Relaxed structures from a DFT study of these cases:
- an O vacancy with added 2 H near the interface of amorphous HfO2 on amorphous SiO2 (model 2)
- an O vacancy near the interface of amorphous HfO2 on amorphous SiO2 (model 2)

They can include metastable forms and reference structures, such as a clean host or a free molecule. Learned potentials proposed many of the starting structures, and made any amorphous part.

A periodic cell (H2Hf40O149Si35, charge +1, net moment 1 μB), relaxed in r2SCAN:
226
Lattice="11 0 0 0 11 0 0 0 24.807" pbc="T T T"
O 3.116 1.681 0.023
Hf 7.705 1.781 0.321
O 4.942 9.393 0.439
O 7.236 8.064 0.49
O 2.411 9.896 0.453
Hf 1.396 0.74 0.677
O 0.728 7.672 0.723
O 8.7 3.351 1.061
Hf 6.645 4.535 1.095
O 5.321 6.184 1.168
Hf 8.616 9.289 1.297
O 4.546 3.85 1.454
Hf 10.52 4.212 1.489
Hf 4.507 1.87 1.632
O 0.277 2.225 1.644
Hf 3.366 5.553 1.64
O 8.229 0.236 1.727
Hf 5.391 8.059 1.836
O 6.518 2.25 2.035
O 3.363 7.766 1.974
O 1.545 4.504 2.172
Hf 1.538 8.71 2.158
O 0.643 10.672 2.242
O 9.886 8.543 2.522
O 2.73 1.268 2.599
O 7.381 5.28 2.699
O 5.087 0.313 2.907
O 6.811 9.246 2.857
O 10.24 5.512 3.006
Hf 7.049 0.402 3.35
Hf 0.654 1.399 3.534
O 1.143 7.275 3.62
O 3.247 5.677 3.684
O 5.407 7.216 3.937
Hf 1.244 5.191 4.026
Hf 10.095 7.324 4.042
O 2.272 9.665 4.165
Hf 3.597 0.217 4.314
O 10.981 3.211 4.373
Hf 7.17 5.559 4.58
O 7.551 1.806 4.707
O 10.191 0.773 4.796
O 8.23 7.328 4.846
O 7.876 10.176 4.925
O 5.49 4.459 5.033
Hf 6.455 8.639 5.012
O 1.968 1.352 5.056
O 4.449 1.921 5.072
O 10.699 8.904 5.293
O 4.95 10.016 5.266
O 8.108 4.101 5.439
Hf 4.234 6.042 5.418
O 10.948 5.989 5.513
Hf 9.428 2.605 5.652
O 2.397 4.558 5.668
Hf 1.645 8.982 5.949
Hf 6.166 2.7 5.958
Hf 9.452 10.382 6.139
Hf 2.891 2.758 6.229
O 6.248 6.701 6.178
O 3.026 7.512 6.222
O 2.801 10.433 6.857
O 6.365 8.985 7.044
O 6.037 0.942 7.058
O 8.904 1.101 7.138
O 4.525 3.159 7.277
O 10.014 3.8 7.25
Hf 0.064 5.587 7.401
O 0.311 10.152 7.485
Hf 4.856 10.282 7.517
O 4.363 5.713 7.645
O 8.938 8.934 7.574
O 1.807 2.209 7.796
O 7.156 3.291 7.763
Hf 7.465 7.397 7.759
O 0.975 7.543 7.77
O 9.355 6.42 8.091
O 1.811 5.04 8.276
Hf 2.962 6.878 8.351
Hf 1.71 0.236 8.635
Hf 7.283 1.272 8.724
Hf 5.304 4.183 8.817
Hf 10.518 8.635 8.777
O 3.933 8.651 8.779
Hf 8.716 4.288 8.864
O 7.011 5.567 8.877
O 3.617 0.577 9.05
O 6.036 10.653 9.136
Hf 1.471 3.417 9.507
O 7.061 8.136 9.504
O 10.684 4.617 9.574
O 5.874 2.409 9.731
O 0.504 1.558 9.786
O 8.809 2.498 9.763
O 3.487 3.494 9.98
O 1.65 9.59 9.997
O 10.208 10.007 10.233
O 8.016 0.151 10.363
O 2.85 6.786 10.42
O 5.087 5.417 10.453
O 10.716 7.469 10.464
Hf 9.815 0.967 10.848
Hf 4.412 1.405 10.787
Hf 3.437 8.759 10.822
Hf 6.515 9.679 10.817
O 8.612 5.382 10.91
Hf 6.681 6.584 10.906
O 4.55 10.384 11.219
O 1.472 4.505 11.306
O 5.269 8.018 11.31
Hf 10.793 5.633 11.409
H 8.284 4.743 11.583
Hf 3.473 5.01 11.631
O 2.666 1.671 11.756
O 7.883 8.102 11.791
Hf 0.249 9.089 11.799
O 5.956 1.237 12.123
O 0.397 0.329 12.241
H 9.921 3.952 12.154
O 2.179 9.091 12.624
O 7.595 3.577 12.73
O 4.816 3.874 12.666
O 8.613 1.25 12.755
O 6.519 5.872 12.756
O 0.468 7.127 12.792
Si 1.639 1.189 12.902
Si 9.054 2.873 12.924
O 7.165 10.106 12.935
Si 7.07 0.742 13.106
O 9.758 9.358 13.07
Si 8.252 8.839 13.163
Si 6.229 4.386 13.277
O 2.823 5.974 13.288
O 1.137 2.473 13.751
O 0.389 4.965 13.79
Si 1.379 6.285 13.893
O 2.415 0.272 13.994
Si 2.358 9.681 14.165
O 9.696 3.076 14.406
O 7.91 8.059 14.509
O 6.844 1.119 14.636
Si 0.25 3.531 14.565
O 3.718 9.037 14.698
O 6.286 4.265 14.885
O 1.108 9.34 15.158
O 1.381 6.84 15.414
O 8.41 5.713 15.648
Si 8.511 7.337 15.83
O 5.939 9.907 15.78
Si 6.072 0.5 15.905
O 4.58 1.125 16.027
O 10.022 7.84 15.976
Si 4.621 8.997 16.026
O 0.697 3.81 16.074
Si 7.22 4.697 16.129
Si 0.602 8.104 16.107
O 5.104 7.497 16.293
O 7.759 3.372 16.873
O 2.639 2.471 17.094
O 7.604 7.724 17.121
O 6.917 0.903 17.216
O 6.331 5.445 17.252
O 3.764 9.527 17.284
Si 4.086 1.861 17.395
Si 6.157 7.024 17.433
Si 1.339 3.331 17.477
O 0.885 8.325 17.682
Si 6.853 2.416 17.813
O 5.284 2.88 17.802
O 0.157 2.538 18.269
O 1.858 4.51 18.478
O 3.954 0.8 18.606
Si 3.595 10.24 18.73
O 5.578 7.372 18.871
Si 0.813 9.099 19.126
O 2.083 10.072 19.209
O 7.43 2.371 19.292
O 10.536 10.089 19.273
O 9.601 4.296 19.572
Si 10.583 2.995 19.723
O 4.564 9.59 19.828
Si 2.037 4.406 20.103
Si 5.215 8.178 20.212
O 8.135 10.912 20.172
Si 8.134 1.497 20.439
O 0.804 8.106 20.404
O 9.723 1.864 20.468
O 3.498 3.867 20.533
O 7.844 6.192 20.506
O 9.038 8.461 20.477
Si 9.451 10.006 20.473
O 0.883 3.376 20.622
Si 9.06 5.168 20.831
O 1.831 5.827 20.79
O 4.257 7.271 21.134
O 6.54 8.477 21.057
Si 7.901 7.647 21.237
O 10.28 6.074 21.316
Si 0.699 6.814 21.372
O 5.939 4.131 21.622
O 7.338 1.899 21.785
Si 4.358 3.958 21.9
O 10.023 10.375 21.937
O 8.544 4.198 22.022
Si 7.178 3.41 22.373
O 4.203 2.484 22.622
O 3.908 5.279 22.749
Si 4.294 6.88 22.708
O 8.223 7.54 22.826
O 0.925 7.098 22.94
O 3.872 10.755 23.21
O 5.773 6.98 23.327
O 3.466 8.084 23.462
Si 9.975 10.834 23.479
Si 4.228 1.269 23.671
O 8.823 0.925 23.799
O 0.39 0.51 23.863
O 6.868 3.273 23.963
Si 7.231 7.036 24
Si 3.672 9.484 24.268
Si 0.959 6.486 24.453
O 9.646 9.612 24.503
O 7.655 5.642 24.623
O 5.521 1.216 24.693
O 10.871 5.292 24.722
O 2.416 5.86 24.78

A periodic cell (H2Hf40O149Si35), relaxed in r2SCAN:
226
Lattice="11 0 0 0 11 0 0 0 24.807" pbc="T T T"
O 3.092 1.672 0.029
O 2.453 5.806 0.038
Hf 7.7 1.77 0.322
O 7.23 8.017 0.516
O 4.931 9.37 0.453
O 2.409 9.88 0.475
Hf 1.371 0.718 0.653
O 0.766 7.656 0.662
O 8.704 3.321 1.038
Hf 6.583 4.498 1.083
O 5.285 6.152 1.21
Hf 8.603 9.274 1.304
O 4.489 3.839 1.505
Hf 10.515 4.185 1.488
O 0.286 2.208 1.59
O 8.214 0.23 1.721
Hf 4.474 1.859 1.653
Hf 3.314 5.538 1.768
Hf 5.371 8.034 1.849
O 6.492 2.268 2.01
O 3.344 7.709 2.027
O 1.515 4.494 2.214
Hf 1.494 8.691 2.155
O 0.619 10.667 2.216
O 9.97 8.544 2.44
O 2.708 1.254 2.627
O 7.381 5.233 2.639
O 6.81 9.242 2.822
O 5.065 0.332 2.933
O 10.202 5.509 2.979
Hf 7.027 0.384 3.354
Hf 0.655 1.389 3.506
O 1.164 7.226 3.59
O 3.189 5.47 3.909
O 5.359 7.256 3.941
Hf 10.11 7.326 4.008
Hf 1.123 5.129 4.097
O 2.281 9.65 4.116
O 10.88 3.181 4.239
Hf 3.58 0.214 4.374
Hf 7.257 5.498 4.526
O 8.212 7.341 4.636
O 7.512 1.787 4.701
O 10.198 0.739 4.758
O 7.913 10.157 4.887
O 5.547 4.461 4.976
Hf 6.514 8.62 4.997
O 1.911 1.374 5.084
O 4.382 1.946 5.1
O 10.734 8.909 5.198
O 5.028 10.033 5.227
O 8.166 4.076 5.408
Hf 4.38 6.11 5.436
O 10.846 6.04 5.499
Hf 9.417 2.549 5.625
O 1.803 4.412 5.925
Hf 1.668 8.91 5.896
Hf 6.124 2.695 5.958
O 6.385 6.644 6.108
Hf 9.495 10.342 6.096
O 3.082 7.485 6.184
Hf 2.807 2.754 6.312
O 2.862 10.405 6.728
O 6.023 0.934 7.035
O 6.377 8.878 7.017
O 8.91 1.025 7.103
O 4.505 3.243 7.238
O 10.059 3.693 7.186
Hf 0.271 5.347 7.345
O 8.964 8.851 7.445
O 0.384 10.008 7.422
Hf 4.918 10.233 7.479
O 4.454 5.75 7.598
O 7.161 3.257 7.727
Hf 7.552 7.294 7.738
O 1.043 7.442 7.684
O 1.949 2.148 7.933
O 9.463 6.348 8.005
Hf 2.983 6.815 8.355
O 1.946 5.008 8.46
Hf 1.819 0.079 8.566
Hf 7.34 1.235 8.677
Hf 10.524 8.482 8.654
O 3.943 8.655 8.741
Hf 5.333 4.152 8.83
O 7.036 5.516 8.817
Hf 8.772 4.282 8.859
O 3.735 0.481 9.006
O 6.184 10.531 9.037
O 0.46 1.241 9.511
O 10.77 4.505 9.46
O 7.273 8.037 9.5
O 5.888 2.333 9.678
O 8.843 2.448 9.671
Hf 1.437 3.172 9.788
O 1.736 9.579 10.026
O 3.556 3.439 10.062
O 10.206 9.859 10.138
O 10.886 7.374 10.343
O 8.059 0.157 10.359
O 2.972 6.805 10.419
O 5.201 5.339 10.497
Hf 9.909 0.935 10.743
Hf 4.433 1.397 10.738
O 8.74 5.376 10.745
Hf 6.638 9.589 10.738
Hf 3.556 8.753 10.792
Hf 6.867 6.453 10.927
H 10.961 2.635 11.236
O 5.389 7.966 11.218
O 4.69 10.376 11.19
O 1.493 4.593 11.296
Hf 10.7 5.613 11.25
O 2.507 1.69 11.534
Hf 3.466 5.076 11.606
Hf 0.285 9.025 11.706
O 7.966 8.062 11.821
O 0.381 0.257 12.166
O 5.894 1.367 12.167
H 9.427 3.841 12.245
O 8.615 1.489 12.643
O 2.206 9.003 12.602
O 0.324 7.093 12.73
Si 1.595 1.167 12.782
O 6.618 5.847 12.797
O 7.276 10.191 12.788
O 4.667 4.046 12.872
Si 7.1 0.822 13.011
O 9.831 9.384 13.037
Si 8.319 8.903 13.134
Si 8.771 3.029 13.258
O 2.738 6.048 13.251
O 7.261 3.447 13.463
Si 6.04 4.552 13.536
O 1.123 2.404 13.717
O 0.321 4.913 13.712
O 2.474 0.25 13.805
Si 1.268 6.279 13.813
Si 2.385 9.669 14.103
Si 0.281 3.502 14.524
O 7.896 8.228 14.521
O 6.944 0.987 14.597
O 9.726 3.026 14.556
O 3.729 9.056 14.728
O 5.928 4.764 15.143
O 1.148 9.384 15.139
O 1.25 6.847 15.338
O 8.316 5.86 15.684
Si 8.472 7.486 15.839
O 5.935 9.891 15.84
Si 6.108 0.48 15.864
O 4.615 1.127 15.965
O 0.819 3.851 15.991
O 9.989 7.973 15.983
Si 0.583 8.15 16.063
Si 4.614 8.988 16.066
Si 7.106 4.896 16.237
O 5.121 7.495 16.368
O 7.642 3.46 16.748
O 2.608 2.375 17.052
O 6.93 0.958 17.168
O 7.603 7.896 17.152
Si 4.086 1.839 17.334
O 3.77 9.499 17.344
Si 1.371 3.334 17.41
Si 6.196 7.16 17.543
O 6.464 5.582 17.553
O 0.898 8.334 17.65
Si 6.818 2.476 17.735
O 5.239 2.906 17.748
O 0.115 2.632 18.177
O 1.948 4.479 18.414
O 3.988 0.801 18.569
Si 3.573 10.263 18.757
O 5.598 7.591 18.94
Si 0.797 9.105 19.095
O 7.422 2.443 19.208
O 2.039 10.121 19.182
O 10.499 10.07 19.231
O 9.568 4.365 19.539
Si 10.553 3.061 19.643
Si 2.053 4.402 20.043
O 4.473 9.68 19.956
O 8.117 10.956 20.081
Si 8.118 1.544 20.346
Si 5.182 8.29 20.314
O 9.707 1.907 20.368
O 0.797 8.127 20.393
Si 9.411 10.033 20.429
O 0.863 3.404 20.54
O 3.486 3.848 20.536
O 7.801 6.241 20.534
O 8.976 8.495 20.48
O 1.823 5.843 20.678
Si 9.03 5.215 20.818
O 4.245 7.298 21.167
O 6.507 8.56 21.176
O 10.267 6.109 21.293
Si 0.711 6.806 21.335
Si 7.86 7.691 21.28
O 5.916 4.136 21.628
O 7.337 1.922 21.705
Si 4.338 3.947 21.906
O 9.975 10.418 21.891
O 8.527 4.218 21.993
Si 7.171 3.409 22.35
O 4.185 2.473 22.629
O 3.869 5.274 22.737
Si 4.271 6.871 22.735
O 1.002 6.995 22.907
O 8.209 7.532 22.856
O 3.854 10.741 23.224
O 5.749 6.963 23.351
Si 9.932 10.837 23.448
O 3.443 8.069 23.492
Si 4.21 1.259 23.685
O 0.373 0.454 23.837
O 8.812 0.958 23.763
O 6.857 3.235 23.932
Si 7.213 7.006 24.02
Si 3.659 9.472 24.288
Si 1.01 6.431 24.447
O 9.56 9.618 24.461
O 7.613 5.592 24.601
O 5.497 1.203 24.704
O 10.903 5.253 24.714

A periodic cell (H2Hf40O149Si35, charge +1, net moment 1 μB), relaxed in r2SCAN:
226
Lattice="11 0 0 0 11 0 0 0 24.807" pbc="T T T"
O 3.118 1.688 0.017
Hf 7.711 1.782 0.318
O 7.246 8.073 0.506
O 4.927 9.402 0.467
O 2.393 9.893 0.464
Hf 1.397 0.75 0.684
O 0.744 7.635 0.736
O 8.702 3.35 1.065
Hf 6.64 4.525 1.118
O 5.322 6.187 1.21
Hf 8.63 9.299 1.301
O 4.536 3.855 1.471
Hf 10.521 4.212 1.495
Hf 4.503 1.877 1.63
O 0.277 2.229 1.641
O 8.229 0.24 1.742
Hf 3.358 5.558 1.676
Hf 5.374 8.067 1.862
O 6.514 2.267 2.017
O 3.34 7.765 2.002
O 1.533 4.524 2.198
Hf 1.5 8.709 2.174
O 0.617 10.679 2.235
O 9.92 8.549 2.508
O 2.717 1.271 2.595
O 7.36 5.226 2.74
O 5.081 0.353 2.941
O 6.777 9.265 2.883
O 10.233 5.547 2.98
Hf 7.042 0.416 3.365
Hf 0.616 1.395 3.538
O 3.213 5.669 3.727
O 1.128 7.313 3.713
O 5.36 7.238 3.966
Hf 1.194 5.204 4.055
Hf 10.048 7.328 4.054
O 2.229 9.692 4.16
Hf 3.562 0.239 4.316
O 10.919 3.212 4.314
Hf 7.148 5.576 4.611
O 7.483 1.85 4.719
O 10.147 0.774 4.806
O 8.162 7.368 4.759
Hf 6.402 8.665 5.048
O 7.807 10.212 4.967
O 1.925 1.362 5.063
O 4.392 1.934 5.116
O 5.466 4.473 5.063
O 10.622 8.913 5.299
O 4.867 10.02 5.302
Hf 4.213 6.061 5.435
O 8.097 4.159 5.527
O 10.823 5.964 5.517
Hf 9.398 2.619 5.636
O 2.295 4.544 5.703
Hf 1.577 8.928 5.902
Hf 6.107 2.719 5.99
O 6.231 6.739 6.199
O 2.985 7.498 6.226
Hf 9.401 10.406 6.179
Hf 2.834 2.76 6.273
O 2.689 10.361 6.896
O 5.959 0.935 7.09
O 6.258 9.015 7.104
O 8.815 1.111 7.176
O 10.076 3.63 7.23
O 4.472 3.188 7.308
Hf 0 5.506 7.417
O 8.823 8.933 7.528
O 0.189 10.091 7.528
Hf 4.747 10.28 7.562
O 4.332 5.73 7.663
O 0.929 7.514 7.748
O 1.766 2.14 7.826
O 7.099 3.309 7.801
Hf 7.35 7.468 7.851
O 9.295 6.518 8.175
O 1.779 5 8.313
Hf 2.885 6.85 8.346
Hf 1.616 0.147 8.626
Hf 7.189 1.276 8.704
Hf 10.387 8.458 8.716
Hf 8.694 4.439 8.752
O 3.892 8.616 8.803
Hf 5.275 4.212 8.86
O 6.946 5.644 8.927
O 3.532 0.545 9.021
O 5.883 10.728 9.242
Hf 1.409 3.382 9.495
O 10.624 4.567 9.559
O 7.046 8.197 9.616
O 0.346 1.5 9.732
O 5.797 2.423 9.739
O 3.418 3.487 9.989
O 1.638 9.563 10.043
O 8.075 0.083 10.122
O 8.64 2.68 10.091
O 10.148 9.783 10.256
O 2.813 6.733 10.429
O 10.718 7.291 10.437
O 5.07 5.378 10.547
Hf 4.352 1.331 10.713
Hf 9.859 0.705 10.813
Hf 3.418 8.691 10.834
Hf 6.447 9.762 10.919
Hf 6.676 6.564 11.015
O 8.544 5.032 11.057
O 1.361 4.436 11.312
O 4.411 10.35 11.283
Hf 10.645 5.504 11.414
O 5.279 8.037 11.371
Si 8.507 3.335 11.637
Hf 3.36 4.964 11.631
O 2.593 1.607 11.694
Hf 0.275 8.884 11.764
O 6.081 0.971 11.86
O 7.904 8.019 11.917
H 9.927 3.508 12.133
O 0.368 0.21 12.175
O 8.689 1.568 12.348
O 7.176 3.412 12.541
O 2.151 8.947 12.648
Si 1.576 1.112 12.846
O 4.604 3.843 12.763
O 0.347 6.987 12.788
O 7.488 10.251 12.845
Si 7.272 0.919 12.909
O 6.375 5.872 12.851
O 9.894 9.256 13.115
Si 8.354 8.864 13.198
Si 6.044 4.366 13.275
O 2.66 5.837 13.323
O 0.971 2.383 13.641
O 0.163 4.837 13.768
O 2.347 0.204 13.945
Si 1.212 6.135 13.912
Si 2.352 9.612 14.153
O 6.896 1.232 14.428
Si 0.196 3.408 14.606
O 7.922 8.224 14.596
O 3.764 9.052 14.641
O 9.719 2.835 14.844
O 6.273 4.206 14.87
O 1.168 9.253 15.209
O 1.23 6.718 15.419
O 8.35 5.804 15.588
O 5.992 9.992 15.614
Si 6.158 0.586 15.711
H 9.235 2.983 15.671
O 4.67 1.199 15.933
Si 8.492 7.415 15.873
Si 4.704 9.06 15.94
O 0.956 3.831 15.966
Si 7.19 4.758 16.069
O 10.004 7.888 16.073
Si 0.6 8.041 16.144
O 5.183 7.563 16.238
O 7.852 3.468 16.813
O 7.06 0.972 16.998
O 2.738 2.447 17.137
O 6.292 5.461 17.206
O 7.604 7.735 17.195
O 3.872 9.572 17.219
Si 4.203 1.862 17.35
Si 1.462 3.372 17.426
Si 6.143 7.039 17.432
Si 6.966 2.429 17.71
O 5.402 2.885 17.745
O 0.948 8.246 17.712
O 0.204 2.635 18.165
O 1.969 4.547 18.437
O 4.114 0.789 18.554
Si 3.677 10.248 18.676
O 5.516 7.327 18.862
Si 0.894 9.086 19.12
O 2.148 10.091 19.116
O 7.554 2.328 19.176
O 10.605 10.061 19.273
O 9.647 4.313 19.546
Si 10.648 3.024 19.649
O 4.594 9.577 19.806
Si 2.115 4.423 20.064
O 8.212 10.904 20.137
Si 5.222 8.161 20.206
Si 8.227 1.494 20.369
O 9.816 1.863 20.382
O 0.905 8.135 20.433
O 0.955 3.381 20.543
O 3.565 3.879 20.519
O 7.891 6.189 20.494
O 9.09 8.452 20.502
Si 9.515 9.992 20.469
Si 9.117 5.177 20.814
O 1.885 5.83 20.772
O 6.572 8.455 21.014
O 4.266 7.29 21.16
Si 7.934 7.639 21.236
O 10.337 6.091 21.282
Si 0.762 6.818 21.369
O 5.987 4.13 21.613
O 7.42 1.921 21.697
Si 4.406 3.959 21.898
O 10.064 10.383 21.936
O 8.604 4.21 22.009
Si 7.24 3.407 22.341
O 4.232 2.482 22.615
Si 4.306 6.885 22.73
O 3.949 5.275 22.752
O 8.228 7.526 22.831
O 0.966 7.071 22.945
O 3.869 10.752 23.223
O 5.78 7.006 23.35
O 3.466 8.08 23.487
Si 9.981 10.835 23.479
Si 4.233 1.27 23.67
O 8.806 0.904 23.787
O 0.383 0.531 23.873
O 6.914 3.25 23.925
Si 7.239 7.039 24.019
Si 3.661 9.484 24.288
Si 0.985 6.457 24.457
O 9.658 9.609 24.505
O 7.646 5.64 24.645
O 5.524 1.221 24.695
O 10.892 5.265 24.712
O 2.442 5.834 24.792

A periodic cell (H2Hf40O149Si35, charge +4), relaxed in r2SCAN:
226
Lattice="11 0 0 0 11 0 0 0 24.807" pbc="T T T"
Hf 7.635 1.753 0.203
O 4.884 9.57 0.177
O 7.322 8.302 0.327
O 2.326 9.915 0.287
Hf 1.339 0.757 0.569
O 0.739 7.6 0.748
Hf 8.904 9.438 0.874
O 8.705 3.287 0.981
Hf 6.703 4.568 1.164
O 5.371 6.219 1.282
Hf 10.512 4.18 1.395
Hf 4.475 1.883 1.536
O 4.572 3.868 1.492
Hf 5.377 8.221 1.464
O 0.262 2.205 1.608
Hf 3.397 5.569 1.645
O 8.186 0.148 1.679
O 6.521 2.181 1.896
O 3.43 7.86 1.951
O 1.53 4.497 2.111
Hf 1.573 8.712 2.1
O 0.563 10.614 2.122
O 2.675 1.224 2.536
O 9.5 8.485 2.455
O 5.03 0.367 2.846
O 7.357 5.165 2.884
O 10.2 5.484 2.933
O 6.368 9.164 2.911
Hf 7.005 0.311 3.25
Hf 0.651 1.355 3.462
O 0.976 7.322 3.552
O 3.109 5.733 3.674
Hf 1.121 5.148 3.943
Hf 9.939 7.308 3.945
O 2.215 9.651 4.132
Hf 3.554 0.199 4.241
O 10.964 3.162 4.281
O 7.48 1.642 4.623
O 5.483 6.869 4.604
O 10.186 0.698 4.716
Hf 7.07 5.431 4.77
O 7.858 10.057 4.83
Hf 6.362 8.655 4.902
O 1.95 1.317 5.039
O 4.413 1.824 5.106
O 5.394 4.312 5.1
O 8.09 7.226 5.179
O 10.608 8.811 5.273
O 4.883 9.998 5.282
O 8.052 3.856 5.396
O 10.863 5.974 5.442
Hf 3.992 5.808 5.461
Hf 9.451 2.506 5.571
O 2.28 4.42 5.637
Hf 6.17 2.542 5.915
Hf 1.579 8.89 5.883
Hf 9.42 10.328 6.069
O 2.909 7.398 6.207
Hf 2.91 2.661 6.267
O 6.106 8.515 6.923
O 2.751 10.274 6.898
O 5.97 0.78 7.041
O 8.895 1.047 7.045
O 10.139 3.736 7.177
O 6.821 5.552 7.178
O 4.566 3.128 7.311
Hf 0.045 5.591 7.307
O 0.282 10.065 7.474
Hf 4.814 10.09 7.47
O 4.289 5.684 7.616
Hf 7.577 7.308 7.635
O 8.842 9.046 7.611
O 7.233 3.03 7.718
O 1.816 2.083 7.841
O 0.979 7.503 7.784
O 9.514 6.574 8.117
O 1.709 4.981 8.336
Hf 2.914 6.835 8.398
Hf 1.751 0.089 8.625
Hf 5.632 4.322 8.569
Hf 7.181 1.088 8.674
Hf 10.456 8.544 8.708
Hf 8.838 3.834 8.8
O 3.884 8.571 8.847
O 6.284 10.248 8.923
O 3.668 0.416 9.035
Hf 1.44 3.312 9.46
O 7.013 7.63 9.475
O 5.838 2.252 9.627
O 8.866 2.09 9.678
O 7.467 4.88 9.716
O 10.544 4.457 9.802
O 0.52 1.456 9.863
O 1.576 9.517 10.072
O 3.31 3.324 10.172
O 10.059 9.954 10.198
O 5.097 5.293 10.309
O 2.751 6.707 10.467
O 10.659 7.443 10.508
O 7.715 0.115 10.732
Hf 6.451 9.255 10.662
Hf 4.382 1.366 10.784
Hf 9.904 0.771 10.875
Hf 3.434 8.681 10.904
Hf 6.785 6.254 11.112
O 4.688 10.27 11.104
O 5.199 7.786 11.308
O 1.381 4.298 11.476
Hf 10.696 5.701 11.471
Hf 3.544 4.926 11.581
O 7.803 8.005 11.786
Hf 0.276 9.012 11.821
O 2.683 1.387 11.853
O 8.804 5.468 11.999
Si 7.193 0.569 12.24
O 5.842 1.354 12.228
H 1.326 3.667 12.235
O 0.333 0.261 12.284
O 8.59 1.4 12.658
H 8.476 4.899 12.725
O 2.198 9.142 12.673
O 4.63 3.746 12.787
O 0.516 7.125 12.829
O 6.158 5.762 12.901
O 9.686 9.357 12.945
O 7.091 10.08 12.905
Si 1.587 1.096 12.966
Si 8.184 8.835 13.129
O 2.726 5.769 13.264
O 7.374 3.565 13.394
O 0.977 2.529 13.505
Si 5.902 4.338 13.599
O 0.162 4.926 13.713
Si 1.332 6.166 13.916
Si 8.227 2.347 14.007
O 2.183 0.272 14.21
Si 2.358 9.666 14.258
Si 0.118 3.48 14.527
O 7.904 8.08 14.488
O 9.621 2.874 14.591
O 3.807 9.169 14.693
O 7.295 1.305 14.794
O 5.802 4.434 15.204
O 1.144 9.157 15.196
O 1.394 6.653 15.444
O 8.155 5.72 15.585
O 6.077 10.103 15.662
Si 8.493 7.31 15.79
Si 6.271 0.672 15.916
O 4.787 1.345 15.941
O 0.749 3.807 15.938
O 10.055 7.633 15.854
Si 4.791 9.152 15.976
Si 0.609 7.927 16.131
O 5.306 7.656 16.232
Si 6.973 4.814 16.276
O 7.634 3.464 16.872
O 2.691 2.544 16.953
O 7.744 7.799 17.136
O 6.951 0.993 17.345
Si 4.137 1.965 17.322
O 3.971 9.632 17.267
Si 1.399 3.399 17.378
O 6.317 5.62 17.498
Si 6.253 7.223 17.482
O 0.835 8.185 17.702
Si 6.825 2.514 17.923
O 5.266 2.985 17.89
O 0.189 2.659 18.175
O 1.921 4.603 18.341
O 3.937 0.894 18.509
Si 3.628 10.333 18.686
O 5.68 7.755 18.846
O 2.086 10.088 19.001
Si 0.821 9.113 19.063
O 10.543 10.115 19.136
O 7.421 2.53 19.395
O 9.604 4.4 19.505
Si 10.627 3.126 19.635
O 4.498 9.772 19.923
Si 2.09 4.539 19.974
O 8.179 0.04 20.107
Si 5.258 8.398 20.244
Si 8.22 1.611 20.449
O 9.8 1.978 20.39
O 3.55 4.001 20.412
O 7.849 6.321 20.424
O 0.837 8.254 20.438
Si 9.487 10.11 20.359
O 0.933 3.524 20.51
O 9.055 8.578 20.467
O 1.874 5.967 20.651
Si 9.072 5.294 20.753
O 4.387 7.33 21.078
O 6.574 8.647 21.133
O 10.307 6.188 21.223
Si 7.913 7.754 21.195
Si 0.739 6.897 21.321
O 5.963 4.14 21.576
Si 4.367 4.04 21.8
O 10.119 10.55 21.785
O 7.548 1.98 21.886
O 8.55 4.369 21.987
Si 7.23 3.518 22.356
O 4.118 2.589 22.531
Si 4.335 6.939 22.643
O 3.935 5.354 22.671
O 8.251 7.519 22.774
O 0.978 7.076 22.91
O 3.723 10.882 23.035
O 3.444 8.146 23.322
O 5.754 7.039 23.437
Si 10.084 10.82 23.353
Si 4.136 1.366 23.551
O 0.27 0.835 23.772
O 8.664 0.38 23.967
O 6.907 3.379 23.952
Si 7.277 7.095 23.977
Si 3.565 9.587 24.05
O 10.232 9.472 24.268
Si 1.008 6.463 24.414
O 5.455 1.299 24.55
O 10.942 5.244 24.644
O 3.058 1.73 24.77
O 7.703 5.783 24.772
O 2.495 5.904 24.777
